According to HSE06 on r2SCAN geometries, a Ga atom (bonded to 4 O; 3.62 Å from the defect) at an O vacancy holding one H (charge -1; as H on metal; the missing O was bonded to 2 In, 1 Ga and 1 Zn; nearest metals Zn at 1.8 Å, Ga at 1.9 Å, In at 2.0 Å, In at 2.6 Å and In at 3.8 Å) in low-density amorphous InGaZnO4 (5.24 g/cm³) (remark: such values missed their lab check; a learned potential made the glass; it may ionize in a larger cell; metals trap two of the electrons, and in HSE06 such forms are almost never as stable as charge +1) has a ⁷¹Ga C_Q of 33.5 MHz.